Simulation summary

PBE predicts that RuCoPtSi6 [Imm2] (remark: doubtful) has a b of 5.925 Å and a cell parameter along the c axis of 11.52 Å.

PW91 predicts that VZr$_{2}$ [P$\bar{6}$m2, #187] (fixed Ti$_{2}$V cell) has an electronic DOS in a window of about ±0.2 eV centered on the Fermi energy of 1.139 states/eV per atom and a mean carrier speed at the Fermi energy of 2.987 10⁵ m/s.

PBE gives Al$_{2}$GaN$_{3}$ [Immm, #71] (biaxially strained by -1% in the (001) plane) a longest center-to-vertex distance in the Ga coordination polyhedron of 2.105 Å and a relative change in the (001) interplanar spacing of 0.351 %.

LDA (VWN) predicts that SnInAg$_{6}$ [P4/mmm, #123] (remark: doubtful) has an electronic DOS in a window of about ±0.2 eV centered on the Fermi energy of 0.346 states/eV per atom.

r2SCAN gives nickel [Fm$\bar{3}$m, #225] an electronic DOS in a window of about ±0.2 eV centered on the Fermi energy of 1.276 states/eV per atom, a mean carrier speed at the Fermi energy of 3.433 10⁵ m/s, a spin polarization ratio near the Fermi energy of -77.57 %, a Hill shear modulus of 107.1 GPa, an E$_{VRH}$ of 276.4 GPa and a single-crystal elastic constant C11 of 310.5 GPa. As measured, Ni (Fm-3m) has a shear modulus of 77 GPa (annealed), a Young's modulus of 207 GPa (bulk) and a C11 of 247 GPa (fcc).

PBE gives half-Heusler titanium cobalt antimonide [F$\bar{4}$3m, #216] (biaxially strained by +2.4% in the (111) plane) a min. optical phonon freq. at Γ (imag. as negative) of 213.7 cm^-1, an ε$_{∞}$ (isotropic average) of 20.95 and a direction-averaged n(0) of 4.577.

LDA gives lithium metathioborate [P3m1, #156] (-2% axial strain in the [0001] direction) a min. optical phonon freq. at Γ (imag. as negative) of 121.1 cm^-1, an ε$_{∞}$ (isotropic average) of 6.377 and a direction-averaged n(0) of 2.525.

r2SCAN predicts that TaNbCN [P3m1] (on the lattice of TaMoCN) has a mean nearest-neighbor separation of 2.208 Å and an average Nb-site bond length (6 nearest neighbors) of 2.224 Å.